Q: What does WC give for rock-salt BP (remark: doubtful: it includes the strain energy of another functional's geometry)?
A: The energy difference ΔE with respect to the zincblende phase is 1019 meV/atom.

Task: estimate the Stillinger-Weber (force field) result for greenockite (CdS).
Answer: energy difference ΔE with respect to the zincblende phase 0.00 meV/atom

Task: estimate the PBE+D3(BJ) result for 6H-SiC [P63mc] (started as P63mc) (remark: doubtful: it includes the strain energy of another functional's geometry).
Answer: energy difference ΔE with respect to the zincblende phase -0.49 meV/atom

Task: estimate the LAK result for wurtzite HgS [P6_3mc] (remark: doubtful: it includes the strain energy of another functional's geometry).
Answer: energy difference ΔE with respect to the zincblende phase 2.50 meV/atom